At the DFT (PBEsol) level, the band of the bend of OH bonded to Si (mixed with the motion of the slab's own bonds; the higher in wavenumber of 2 such; one mode per cell) at the reacting site before the step O-H* + SiHCl3 → O-SiHCl2* + HCl on amorphous SiO2 with 4.1 OH per nm² (1.5 nm² cell) (remark: such values missed their lab check in r2SCAN+rVV10; one small patch, and a learned potential made the glass; less sure, as it couples to atoms that were held) shows a harmonic vibrational frequency of 852 cm^-1.